First-principles data

[r2SCAN meta-GGA] V2Mo13 (P-1, No. 2), (-211) surface: E_surf = 3.06 J/m^2